crystal  theory  activation energy from the adsorbed reactant [eV]
the reaction CCN* → C2* + N* on Ir(111)  RPBE//rev-vdW-DF2  2.82